LiCaAg [Pnma, No. 62], wavelength: 350, thickness: 10 by DFT-PBEsol -> reflectance difference between polarizations at 350 nm 10 points